First-principles data

polycrystalline fcc Au interconnect line with a 1 nm nonconducting liner, trench AR 2, 295 K, non-specular walls, grains one line-width long
functional: LAK + a Boltzmann-Landauer line model
remark: not checked against measurements; some of the line model's inputs missed their lab checks; the functionals differ widely on the bulk resistivity; the grain boundaries' resistance may not be converged; the grain boundaries' resistance may depend on the cell
resistance per length, 8 nm wide trench: 2040 Ω/μm
resistance per length, 10 nm wide trench: 994 Ω/μm
resistance per length, 15 nm wide trench: 296 Ω/μm
resistance per length, 20 nm wide trench: 133 Ω/μm
resistance per length, 50 nm wide trench: 13.4 Ω/μm
resistance per length, 12 nm wide trench: 569 Ω/μm

a polycrystalline hcp Ru interconnect line with a 1 nm nonconducting liner, trench twice as deep as wide, 295 K, diffuse walls, no grain boundaries
functional: r²SCAN + a Boltzmann-Landauer line model
remark: not checked against measurements; some of the line model's inputs missed their lab checks; the functionals differ widely on the bulk resistivity
resistance per length, 12 nm wide trench: 431 Ω/μm